{"formula": "ScNbNi2Sn2", "sg": "Pmn21", "xc": "r2SCAN+SOC", "spin splitting of the valence band [meV]": 0.00, "valence-band spin-splitting coefficient α [eV Å]": 0.12, "conduction-band spin splitting [meV]": 6, "spin-splitting parameter α of the conduction band [eV Å]": 0.21}
{"formula": "BaV2SiO8", "sg": "P-3", "xc": "r2SCAN+SOC", "spin splitting of the valence band [meV]": 0.00, "valence-band spin-splitting coefficient α [eV Å]": 0.00, "conduction-band spin splitting [meV]": 0.00, "spin-splitting parameter α of the conduction band [eV Å]": 0.00}
{"formula": "Ba4YCuW2O12", "sg": "P4/mmm", "xc": "r2SCAN+SOC", "spin splitting of the valence band [meV]": 0.00, "valence-band spin-splitting coefficient α [eV Å]": 0.00, "conduction-band spin splitting [meV]": 0.00, "spin-splitting parameter α of the conduction band [eV Å]": 0.00}
{"formula": "C2H4Li2N2O6S", "sg": "P21/c", "xc": "r2SCAN+SOC", "spin splitting of the valence band [meV]": 0.00, "valence-band spin-splitting coefficient α [eV Å]": 0.00, "conduction-band spin splitting [meV]": 0.00, "spin-splitting parameter α of the conduction band [eV Å]": 0.00}
{"formula": "K3Ac3ZrS8", "sg": "R-3m", "xc": "r2SCAN+SOC", "spin splitting of the valence band [meV]": 0.00, "valence-band spin-splitting coefficient α [eV Å]": 0.00, "conduction-band spin splitting [meV]": 0.00, "spin-splitting parameter α of the conduction band [eV Å]": 0.00}
{"formula": "Ba3MgRe2N6", "sg": "P-3m1", "xc": "r2SCAN+SOC", "spin splitting of the valence band [meV]": 0.00, "valence-band spin-splitting coefficient α [eV Å]": 0.00, "conduction-band spin splitting [meV]": 0.00, "spin-splitting parameter α of the conduction band [eV Å]": 0.00}
{"formula": "C16H26Co2O4P2", "sg": "P-1", "xc": "r2SCAN+SOC", "spin splitting of the valence band [meV]": 0.00, "valence-band spin-splitting coefficient α [eV Å]": 0.00, "conduction-band spin splitting [meV]": 0.00, "spin-splitting parameter α of the conduction band [eV Å]": 0.00}
{"formula": "CdBeSe2", "sg": "Cm", "xc": "r2SCAN+SOC", "spin splitting of the valence band [meV]": 5, "valence-band spin-splitting coefficient α [eV Å]": 0.32, "conduction-band spin splitting [meV]": 0.00}
{"formula": "C7H19Cl2N3OPtS", "sg": "Cc", "xc": "r2SCAN+SOC", "spin splitting of the valence band [meV]": 7, "conduction-band spin splitting [meV]": 9, "spin-splitting parameter α of the conduction band [eV Å]": 0.19}
{"formula": "(H3O)Ag(HSO4)2", "sg": "P21/c", "xc": "r2SCAN+SOC", "spin splitting of the valence band [meV]": 0.00, "valence-band spin-splitting coefficient α [eV Å]": 0.00, "conduction-band spin splitting [meV]": 0.00, "spin-splitting parameter α of the conduction band [eV Å]": 0.00}
{"formula": "FrBiCdCl6", "sg": "P312", "xc": "r2SCAN+SOC", "spin splitting of the valence band [meV]": 17, "conduction-band spin splitting [meV]": 210}
{"formula": "CaMgB2O5", "sg": "P21/c", "xc": "r2SCAN+SOC", "spin splitting of the valence band [meV]": 0.00, "valence-band spin-splitting coefficient α [eV Å]": 0.00, "conduction-band spin splitting [meV]": 0.00, "spin-splitting parameter α of the conduction band [eV Å]": 0.00}
{"formula": "KLiZnH4", "sg": "P63", "xc": "r2SCAN+SOC", "spin splitting of the valence band [meV]": 12, "conduction-band spin splitting [meV]": 1}
{"formula": "Cs2MgCl4", "sg": "Pnma", "xc": "r2SCAN+SOC", "spin splitting of the valence band [meV]": 0.00, "valence-band spin-splitting coefficient α [eV Å]": 0.00, "conduction-band spin splitting [meV]": 0.00, "spin-splitting parameter α of the conduction band [eV Å]": 0.00}
{"formula": "C6H4CaN2O5", "sg": "P21/c", "xc": "r2SCAN+SOC", "spin splitting of the valence band [meV]": 0.00, "valence-band spin-splitting coefficient α [eV Å]": 0.00, "conduction-band spin splitting [meV]": 0.00, "spin-splitting parameter α of the conduction band [eV Å]": 0.00}
{"formula": "Ag3AuTe2", "sg": "I4132", "xc": "r2SCAN+SOC", "spin splitting of the valence band [meV]": 4, "valence-band spin-splitting coefficient α [eV Å]": 0.21, "conduction-band spin splitting [meV]": 19}
{"formula": "CaBiO3", "sg": "C2/m", "xc": "r2SCAN+SOC", "spin splitting of the valence band [meV]": 0.00, "valence-band spin-splitting coefficient α [eV Å]": 0.00, "conduction-band spin splitting [meV]": 0.00, "spin-splitting parameter α of the conduction band [eV Å]": 0.00}
{"formula": "C14H10N2", "sg": "P21/c", "xc": "r2SCAN+SOC", "spin splitting of the valence band [meV]": 0.00, "valence-band spin-splitting coefficient α [eV Å]": 0.00, "conduction-band spin splitting [meV]": 0.00, "spin-splitting parameter α of the conduction band [eV Å]": 0.00}
{"formula": "C8H10N6O2", "sg": "P21/c", "xc": "r2SCAN+SOC", "spin splitting of the valence band [meV]": 0.00, "valence-band spin-splitting coefficient α [eV Å]": 0.00, "conduction-band spin splitting [meV]": 0.00, "spin-splitting parameter α of the conduction band [eV Å]": 0.00}
{"formula": "C5H4N4S", "sg": "Ibam", "xc": "r2SCAN+SOC", "spin splitting of the valence band [meV]": 0.00, "valence-band spin-splitting coefficient α [eV Å]": 0.00, "conduction-band spin splitting [meV]": 0.00, "spin-splitting parameter α of the conduction band [eV Å]": 0.00}
{"formula": "Al2AsS4", "sg": "P4/nnc", "xc": "r2SCAN+SOC", "spin splitting of the valence band [meV]": 0.00, "valence-band spin-splitting coefficient α [eV Å]": 0.00, "conduction-band spin splitting [meV]": 0.00, "spin-splitting parameter α of the conduction band [eV Å]": 0.00}
{"formula": "YAuSe2", "sg": "Ama2", "xc": "r2SCAN+SOC", "spin splitting of the valence band [meV]": 35, "valence-band spin-splitting coefficient α [eV Å]": 0.36, "conduction-band spin splitting [meV]": 120}
{"formula": "Ga27As26N", "sg": "F-43m", "xc": "r2SCAN+SOC", "spin splitting of the valence band [meV]": 0.00, "conduction-band spin splitting [meV]": 0.00}
{"formula": "Rb3H2(BH4)", "sg": "Cmc21", "xc": "r2SCAN+SOC", "spin splitting of the valence band [meV]": 0.00, "conduction-band spin splitting [meV]": 0.00}
{"formula": "Bi25VO40", "sg": "C2", "xc": "r2SCAN+SOC", "spin splitting of the valence band [meV]": 6, "conduction-band spin splitting [meV]": 150, "spin-splitting parameter α of the conduction band [eV Å]": 0.60}
{"formula": "SbOSe", "sg": "C2", "xc": "r2SCAN+SOC", "spin splitting of the valence band [meV]": 18, "valence-band spin-splitting coefficient α [eV Å]": 0.37, "conduction-band spin splitting [meV]": 75}
{"formula": "calcium zirconium selenide (CaZrSe3)", "sg": "Pnma", "xc": "r2SCAN+SOC", "spin splitting of the valence band [meV]": 0.00, "valence-band spin-splitting coefficient α [eV Å]": 0.00, "conduction-band spin splitting [meV]": 0.00, "spin-splitting parameter α of the conduction band [eV Å]": 0.00}
{"formula": "KYGe2O6", "sg": "C2/c", "xc": "r2SCAN+SOC", "spin splitting of the valence band [meV]": 0.00, "valence-band spin-splitting coefficient α [eV Å]": 0.00, "conduction-band spin splitting [meV]": 0.00, "spin-splitting parameter α of the conduction band [eV Å]": 0.00}
{"formula": "Ba3GeP4", "sg": "Pnma", "xc": "r2SCAN+SOC", "spin splitting of the valence band [meV]": 0.00, "valence-band spin-splitting coefficient α [eV Å]": 0.00, "conduction-band spin splitting [meV]": 0.00, "spin-splitting parameter α of the conduction band [eV Å]": 0.00}
{"formula": "K3NaRe2O9", "sg": "P63/mmc", "xc": "r2SCAN+SOC", "spin splitting of the valence band [meV]": 0.00, "valence-band spin-splitting coefficient α [eV Å]": 0.00, "conduction-band spin splitting [meV]": 0.00, "spin-splitting parameter α of the conduction band [eV Å]": 0.00}
{"formula": "C6H4Br2S3", "sg": "P21/c", "xc": "r2SCAN+SOC", "spin splitting of the valence band [meV]": 0.00, "valence-band spin-splitting coefficient α [eV Å]": 0.00, "conduction-band spin splitting [meV]": 0.00, "spin-splitting parameter α of the conduction band [eV Å]": 0.00}
{"formula": "Y2OTe2", "sg": "C2/m", "xc": "r2SCAN+SOC", "spin splitting of the valence band [meV]": 0.00, "valence-band spin-splitting coefficient α [eV Å]": 0.00, "conduction-band spin splitting [meV]": 0.00, "spin-splitting parameter α of the conduction band [eV Å]": 0.00}